At the DFT-r2SCAN level, ordered Rb0.5Cs0.5Au2As (space group #22) shows a lattice parameter a of 8.467 Å, a lattice parameter b of 8.478 Å, a c of 15.39 Å, a ρ_calc of 6.951 g/cc, a ⟨dNN⟩ of 2.792 Å and a mean As–neighbor distance (4 nearest neighbors) of 2.438 Å.
According to r2SCAN+D3(BJ), Sb substituting for S (site 4 of 6) in HfSnS3Se (space group P3m1) (1 in 18) has a lattice parameter a of 3.689 Å, a c of 24.51 Å, an average of the 3 shortest interatomic distances from the doping site of 2.896 Å and a volume change per atom of 1.927 %.
At the DFT-r2SCAN level, Sb substituting for As in Zn2Si2P3As (space group C2) (1 in 4) shows a lattice parameter a of 11.90 Å, a lattice parameter b of 5.450 Å, a c of 5.476 Å, an average of the 4 shortest interatomic distances from the doping site of 2.530 Å and a volume change per atom of 1.651 %.
According to DFT-r2SCAN, B_Se (site 2 of 2) in ordered ScSe0.75S0.25 (space group #65) (on 1 of 12 sublattice sites) has a lattice parameter a of 7.627 Å, a lattice parameter b of 10.75 Å, a c of 3.792 Å, an average of the 6 shortest interatomic distances from the doping site of 2.387 Å and a volume change per atom of -1.516 %.
At the DFT-r2SCAN level, N_P (site 1 of 2) in Ga6P5As (space group #157) (on 1 of 15 sublattice sites) shows a lattice parameter a of 6.635 Å, a c of 6.311 Å, an average of the 4 shortest interatomic distances from the doping site of 2.058 Å and a volume change per atom of -2.885 %.
At the DFT-r2SCAN level, Al8Ni (space group #139) shows a lattice parameter a of 8.314 Å and a c of 3.907 Å.
According to DFT-r2SCAN, Sb_Si (site 4 of 6) in Si8CGe7 (space group #25) (on 1 of 16 sublattice sites) has a lattice parameter a of 3.876 Å, a lattice parameter b of 7.688 Å, a c of 10.78 Å, an average of the 4 shortest interatomic distances from the doping site of 2.560 Å and a volume change per atom of 1.820 %.
According to DFT-PBEsol, CuNi3 (space group #12) has a lattice parameter a of 8.173 Å, a lattice parameter b of 2.461 Å, a c of 4.274 Å, a ρ_calc of 9.401 g/cc, a ⟨dNN⟩ of 2.448 Å and a conventional unit cell angle β of 100.1 °.